Simulation summary

AM05 predicts that an In dopant on an Al site (8-fold site) in Al₃Rh₂Ru (P4/mmm, tetragonal) (1 in every 12 substituted) (remark: doubtful: it includes the strain energy of another functional's geometry) has a ΔE_sub of 1.93 eV.

SevenNet-l3i5 (machine-learned potential) predicts that Si substituting for Ge (next to 1 Ge, 3 Pd and 5 Zr) in Zr2PdGe2 (C2/m) (1 in 12) has a ΔE_sub of -0.41 eV.

DFT-LDA predicts that a Bi dopant on a Zn site in ilmenite-type ZnSiO₃ (1 in every 8 substituted) (remark: doubtful: it includes the strain energy of another functional's geometry) has a ΔE_sub of 5.18 eV.

GGA-PBEsol predicts that K substituting for Sr in SrTa3O6 (R3m) (1 in 5) has a ΔE_sub of 0.52 eV.

PET-OMat-S (machine-learned potential) predicts that a Co dopant on a Fe site in Al₂Pt₂FeMnTi₂ (P4̄m2, tetragonal) (1 in every 4 substituted) has a ΔE_sub of -0.21 eV.

HSE predicts that a Pt dopant on a Cu site in Cu₄HfMg (F4̄3m, cubic) (1 in every 16 substituted) (remark: doubtful: it includes the strain energy of another functional's geometry) has a ΔE_sub of -1.70 eV.

GGA-PBEsol gives a N dopant on an O site (next to 1 Ru) in layered perovskite RuSr₂O₄ (I4/mmm, tetragonal) (1 in every 20 substituted) a ΔE_sub of 4.02 eV.

GGA-PBEsol gives Zn substituting for Pd in ZrPdSi (Pnma) (1 in 8) a ΔE_sub of 1.51 eV.

r²SCAN predicts that a C dopant on an O site in cubic TiSrO₃ (Pm3̄m, cubic) (1 in every 24 substituted) has a ΔE_sub of 8.71 eV.

HSE predicts that an I dopant on a Se site (next to 6 Pb) in Pb₂MgSe₃ (P3̄m1, trigonal) (1 in every 12 substituted) (remark: doubtful: it includes the strain energy of another functional's geometry) has a ΔE_sub of 1.37 eV.

r²SCAN gives a Ca dopant on a Sr site in Sr₄SbAs (P4/mmm, tetragonal) (1 in every 16 substituted) a ΔE_sub of 0.10 eV.

r²SCAN predicts that a Sc dopant on an Y site in CuAgY (I4mm, tetragonal) (1 in every 9 substituted) has a ΔE_sub of 0.03 eV.

SevenNet-l3i5 (machine-learned potential) gives a vanadium dopant on a Zn site in stannite-type ZnCu₂GeTe₄ (1 in every 5 substituted) a ΔE_sub of 0.92 eV.

PET-OMat-S (machine-learned potential) predicts that an Er dopant on a Ta site in Ta₂O₅ (Cmmm, orthorhombic) (1 in every 12 substituted) has a ΔE_sub of 2.49 eV.

r2SCAN+D3(BJ)-ATM+SOC gives an As dopant on a P site (site 1 of 4) in Ga₄HgP₄Se (Cm, monoclinic) (1 in every 12 substituted) a ΔE_sub of 0.11 eV.

HSE gives a S dopant on a Te site (site 5 of 7) in ZnCd₅MgTe₇ (R3m, rhombohedral) (1 in every 21 substituted) (remark: doubtful: it includes the strain energy of another functional's geometry) a ΔE_sub of -0.33 eV.

GGA-PBEsol predicts that a Bi dopant on a Te site (site 2 of 3) in Zn₂STe (Cm, monoclinic) (1 in every 9 substituted) has a ΔE_sub of 1.70 eV.

HSE predicts that a H dopant on an O site (site 3 of 4) in orthorhombic TaLaO₄ (1 in every 16 substituted) (remark: doubtful: it includes the strain energy of another functional's geometry) has a ΔE_sub of 5.34 eV.

r2SCAN+SOC gives an As dopant on a Te site in TlScTe₂ (R3̄m, rhombohedral) (1 in every 14 substituted) (remark: doubtful: it includes the strain energy of another functional's geometry) a ΔE_sub of 0.91 eV.

r²SCAN predicts that a Ge dopant on a C site in alpha-Nb₂C (Pnma, orthorhombic) (1 in every 8 substituted) has a ΔE_sub of 3.82 eV.

HSE predicts that an Y dopant on a La site in LaK₂RbBr₆ (R3, rhombohedral) (1 in every 4 substituted) (remark: doubtful: it includes the strain energy of another functional's geometry) has a ΔE_sub of 0.35 eV.

GGA-PBEsol gives Ni substituting for Ru (next to 7 Al, 6 Ru and 1 Ta) in TaRu6Al5 (C2/m) (1 in 18) a ΔE_sub of -0.18 eV.

MS0 gives a Bi dopant on a Ti site in L12 Rh₃Ti (1 in every 8 substituted) (remark: doubtful: it includes the strain energy of another functional's geometry) a ΔE_sub of 2.94 eV.

mBEEF predicts that Cd substituting for Ta in TaB (Cmcm) (1 in 14) (remark: doubtful: it includes the strain energy of another functional's geometry) has a ΔE_sub of 4.63 eV.